Q: What does r²SCAN give for a Sn dopant on an Al site (Sn$_{\mathrm{Al}}$) (next to 2 Co and 6 Ru) in intermetallic RuCoAl$_2$ (No. 166) (25% Sn)?
A: The lattice parameter a is 4.204 Å, the c lattice constant is 20.74 Å, the ⟨d$_{NN}$⟩ (dopant site, 8-fold coordination) is 2.625 Å and the ΔV$_{atom}$/V$_{atom}$ is 7.202 %.